Bi3O4Br in P4/mmm, neutral Bi interstitial, 32-atom cell, from the pure elements by DFT (PBEsol) => defect formation energy 5.00 eV
WMoS3Se in Imm2, neutral S vacancy (site 3 of 3), 24-atom cell, from the pure elements by DFT (PBEsol) (remark: doubtful: it includes the strain energy of another functional's geometry) => defect formation energy 3.46 eV
KNaS in P4/nmm, neutral K-on-Na antisite, 24-atom cell, from the pure elements by DFT-LDA (remark: doubtful: it includes the strain energy of another functional's geometry) => defect formation energy 0.27 eV
monoclinic Nb6C5 in C2/m, Hf substituting for Nb (site 1 of 2), 1 in 18 by DFT (PBEsol) => density of states within about 0.4 eV of the Fermi level 0.325 states/eV per atom